{"formula": "Ag3ZrSc4", "sg": "P4/mmm, #123", "case": "neutral vacant silver site (VAg) (14-fold site), supercell size: 32 atoms", "xc": "DFT-LDA", "density of states within about 0.4 eV of the Fermi level [states/eV per atom]": 1.192}
{"formula": "Ga2InP2Sb", "sg": "Cm, #8", "case": "(010) facet, t_film = 6.2 Å", "xc": "DFT (r2SCAN)", "computed band gap [eV]": 0.64}